Simulation summary

distorted cubic TaN(100), bare, reaction MoO2Cl2 → MoO2Cl* + Cl* at a full inhibitor layer of bis(dimethylamino)dimethylsilane (bound by SiMe2(NMe2)2 → SiC4H12N* + C2H6N*; 1.3 per nm²), less one molecule per cell,, 10 Pa gas pressure, 1.54 nm² cell
functional: transition-state theory on r2SCAN+rVV10
remark: not checked against measurements; the ideal slab's distortion is peculiar to this cell; with estimated vibrations
activation energy of the reaction from the adsorbed state, from the local Arrhenius slope at 400 °C: 0.49 eV
lg(A/s⁻¹) for the forward reaction of the adsorbed reactant, T = 400 °C: 13.2
log10(k/s⁻¹) from the adsorbed state at 400 °C: 9.6

amorphous HfO2 with 6.7 OH/nm², reaction [C7H8N]* + HfCl4 → Cl* + [C7H8N]HfCl3 at a full inhibitor layer of p-toluidine (bound by toluidine + OH* → C7H8N* + H2O; 4.2 per nm²), 10 Pa gas pressure, 1.19 nm² cell
functional: transition-state theory on HSE06-D3(BJ)//r2SCAN+rVV10
remark: not checked against measurements; an unconfirmed saddle; one patch of a glass that a learned potential made; with estimated vibrations
activation energy of the reaction from the adsorbed state, from the local Arrhenius slope at 250 °C: 1.15 eV
log10(k/s⁻¹) from the adsorbed state at 250 °C: 0.0
log10 of the rate constant of the reverse reaction in s⁻¹ at 250 °C: 2.9
log10 of the reaction probability per surface collision at 250 °C: -12.8

bare Ru(0001), reaction Ru(cymene)(chd) → C16H21Ru* + H* (by C-H scission; Ru(cymene)(chd) = (1,3-cyclohexadiene)(p-cymene)ruthenium) at a full inhibitor layer of bis(dimethylamino)dimethylsilane (bound by SiMe2(NMe2)2 → SiC6H17N2* + ½ H2; 1.9 per nm²), less one molecule per cell,, 1.57 nm² cell, gas at 10 Pa
functional: transition-state theory on optB88-vdW//r2SCAN+rVV10
remark: not checked against measurements; from a constrained structure, not a true saddle; the top may be a constrained point on the way into the layer; with estimated vibrations
activation energy of the reaction from the adsorbed state, from the local Arrhenius slope at 250 °C: 1.07 eV
log10(k/s⁻¹) from the adsorbed state at 250 °C: 2.0
log10 of the reaction probability per surface collision at 250 °C: -2.8

bare Cu(111) surface, reaction C4H9S* + H2O → Et2S + OH* at a full inhibitor layer of diethyl sulfide (bound by Et2S → C4H9S* + ½ H2; 2.7 per nm²), 10 Pa gas pressure, 1.48 nm² cell
functional: transition-state theory on rev-vdW-DF2//r2SCAN+rVV10
remark: r2SCAN+rVV10 missed its lab check on layers' densities and losses
activation energy of the reaction from the adsorbed state, from the local Arrhenius slope at 250 °C: 0.54 eV
log10(k/s⁻¹) from the adsorbed state at 250 °C: 6.5
log10 of the rate constant of the reverse reaction in s⁻¹ at 250 °C: 3.7
−k_B d ln k_des/d(1/T) of the gaseous product at 250 °C: 0.74 eV
log10 k_des (k_des in s⁻¹) for the gaseous product at 250 °C: 10.5
log10 of the reaction probability per surface collision at 250 °C: -6.1

amorphous Al2O3 with 7.2 OH/nm², reaction O-H* + MoCl5 → O-MoCl4* + HCl at a full inhibitor layer of acetylacetone (enol) (bound by Hacac + OH* → C5H7O2* + H2O; 3.6 per nm²), less one molecule per cell,, 10 Pa gas pressure, 1.11 nm² cell
functional: transition-state theory on rev-vdW-DF2//r2SCAN+rVV10
remark: not checked against measurements; from a constrained structure, not a true saddle; one patch of a glass that a learned potential made; the slab has a lower form; the top may be a constrained point on the way into the layer; with estimated vibrations
activation energy of the reaction from the adsorbed state, from the local Arrhenius slope at 400 °C: 0.40 eV
log10(k/s⁻¹) from the adsorbed state at 400 °C: 9.0
log10 of the reaction probability per surface collision at 400 °C: -3.9

methylated amorphous SiO2 with 2.8 Si-CH3/nm² and 1.4 OH/nm² (model of SiOCH), reaction O-H* + AlHMe2 → O-AlMe2* + H2 (AlHMe2 = hydridodimethylaluminium) at a full inhibitor layer of (dimethylamino)trimethylsilane (bound by SiMe3(NMe2) + H* → SiC3H9* + C2H7N; 0.7 per nm²), 10 Pa gas pressure, 1.45 nm² cell
functional: transition-state theory on rev-vdW-DF2//r2SCAN+rVV10
remark: not checked against measurements; one patch of a glass that a learned potential made; the slab may have a lower form; with estimated vibrations
activation energy of the reaction from the adsorbed state, from the local Arrhenius slope at 250 °C: 1.19 eV
log10(k/s⁻¹) from the adsorbed state at 250 °C: 1.8
log10 of the rate constant of the reverse reaction in s⁻¹ at 250 °C: -3.9
log10 of the reaction probability per surface collision at 250 °C: -10.3

clean TiN(100), reaction [C6H6N]* + Ru(cymene)(chd) → [C6H6N]Ru(cymene)* + chd (Ru(cymene)(chd) = (1,3-cyclohexadiene)(p-cymene)ruthenium) at a full inhibitor layer of aniline (bound by aniline → C6H6N* + ½ H2; 4.5 per nm²), less one molecule per cell,, 10 Pa gas pressure, 1.78 nm² cell
functional: transition-state theory on r2SCAN+rVV10
remark: not checked against measurements; a spectator ligand has slipped on or left its metal; an unconfirmed saddle; its electronic state is in doubt; with estimated vibrations
activation energy of the reaction from the adsorbed state, from the local Arrhenius slope at 250 °C: 2.61 eV
lg(A/s⁻¹) for the forward reaction of the adsorbed reactant, T = 250 °C: 12.6
log10(k/s⁻¹) from the adsorbed state at 250 °C: -12.5

bare Mo(110) surface, reaction AlCl3 → AlCl3* (between the inhibitors) at a full inhibitor layer of butanethiol (bound by BuSH → C4H9S* + ½ H2; 5.9 per nm²), less one molecule per cell,, 10 Pa gas pressure, 1.54 nm² cell
functional: transition-state theory on r2SCAN+rVV10
remark: not checked against measurements; from a constrained structure, not a true saddle; the top may be a constrained point on the way into the layer; with estimated vibrations
activation energy of the reaction from the adsorbed state, from the local Arrhenius slope at 250 °C: 0.48 eV
lg(A/s⁻¹) for the forward reaction of the adsorbed reactant, T = 250 °C: 12.9
log10(k/s⁻¹) from the adsorbed state at 250 °C: 8.3
log10 of the rate constant of the reverse reaction in s⁻¹ at 250 °C: -7.2
log10 of the reaction probability per surface collision at 250 °C: -4.7

amorphous WO3 with 4.1 OH per nm² (a model of tungsten's native oxide), carrying the product of O-H* + Mo(NMe2)4 → O-Mo(NMe2)3* + HNMe2, reaction Mo(NMe2)3* + H2 → MoH(NMe2)2* + HNMe2, 1.46 nm² cell, gas at 10 Pa
functional: transition-state theory on rev-vdW-DF2//r2SCAN+rVV10
remark: not checked against measurements; one patch of a glass that a learned potential made; the precursor's own reaction is doubtful
activation energy of the reaction from the adsorbed state, from the local Arrhenius slope at 250 °C: 0.91 eV
log10(k/s⁻¹) from the adsorbed state at 250 °C: 1.1
log10 of the rate constant of the reverse reaction in s⁻¹ at 250 °C: 5.3
−k_B d ln k_des/d(1/T) of the gaseous product at 250 °C: 1.05 eV
log10 k_des (k_des in s⁻¹) for the gaseous product at 250 °C: 7.2
log10 of the reaction probability per surface collision at 250 °C: -11.7

amorphous Ta2O5 with 4.7 OH·nm⁻² following the surface reaction O-H* + Ru(dmpd)2 → O-Ru(dmpd)* + Hdmpd, reaction Ru(dmpd)* + H2 → RuH* + Hdmpd, 10 Pa gas pressure, 1.27 nm² cell
functional: transition-state theory on ωB97M-V//r2SCAN+rVV10
remark: not checked against measurements; one patch of a glass that a learned potential made; the precursor's own reaction is doubtful; the reference surface relaxed to a lower form; the saddle covers only part of the step; the slab has a lower form
activation energy of the reaction from the adsorbed state, from the local Arrhenius slope at 250 °C: 0.30 eV
log10(k/s⁻¹) from the adsorbed state at 250 °C: 9.7
log10 of the rate constant of the reverse reaction in s⁻¹ at 250 °C: 11.9
log10 of forward reaction events per site per second at 250 °C, disregarding the reverse reaction: 2.9

bare W(110) surface, reaction [C6H6N]* + Si(OH)(OtBu)3 → OH* + [C6H6N]Si(OtBu)3* (Si(OH)(OtBu)3 = tris(tert-butoxy)(hydroxy)silane) at a full inhibitor layer of aniline (bound by aniline → C6H6N* + ½ H2; 2.7 per nm²), 10 Pa gas pressure, 1.48 nm² cell
functional: transition-state theory on rev-vdW-DF2//r2SCAN+rVV10
remark: not checked against measurements; an unconfirmed saddle; with estimated vibrations
activation energy of the reaction from the adsorbed state, from the local Arrhenius slope at 250 °C: 1.51 eV
log10(k/s⁻¹) from the adsorbed state at 250 °C: -3.0
log10 of the rate constant of the reverse reaction in s⁻¹ at 250 °C: 1.4
log10 of forward reaction events per site per second at 250 °C, disregarding the reverse reaction: -10.5

a-Si3N4 slab terminated by NH2 (4.3 nm⁻²) and NH (4.3 nm⁻²), reaction N-H* + HfCl4 → N-HfCl3* + HCl at a full inhibitor layer of (3-aminopropyl)triethoxysilane (bound by APTES → SiC9H22NO3* + H*; 1.7 per nm²), less one molecule per cell,, 10 Pa gas pressure, 1.16 nm² cell
functional: transition-state theory on rev-vdW-DF2//r2SCAN+rVV10
remark: not checked against measurements; an unconfirmed saddle; its edge-sharing tetrahedra may be unusually reactive; one patch of a glass that a learned potential made; the slab has a lower form; with estimated vibrations
activation energy of the reaction from the adsorbed state, from the local Arrhenius slope at 250 °C: 0.67 eV
log10(k/s⁻¹) from the adsorbed state at 250 °C: 6.7
log10 of the rate constant of the reverse reaction in s⁻¹ at 250 °C: 12.1
log10 of the reaction probability per surface collision at 250 °C: 0.0

wz-CoO(0001) with 5.7 bridging OH nm⁻², as a model of the native oxide on cobalt, reaction Ru(tmm)(CO)3 → Ru(tmm)(CO)2* + CO (Ru(tmm)(CO)3 = tricarbonyl(trimethylenemethane)ruthenium) at a full inhibitor layer of butylphosphonic acid (bound by BuPO3H2 → PC4H10O3* + H*; 2.8 per nm²), less one molecule per cell,, 10 Pa gas pressure, 1.40 nm² cell
functional: transition-state theory on optB88-vdW//r2SCAN+rVV10
remark: not checked against measurements; an unconfirmed saddle; this method nearly closes the oxide's gap; with estimated vibrations
activation energy of the reaction from the adsorbed state, from the local Arrhenius slope at 250 °C: 1.86 eV
log10(k/s⁻¹) from the adsorbed state at 250 °C: -4.7
log10 of the reaction probability per surface collision at 250 °C: -11.7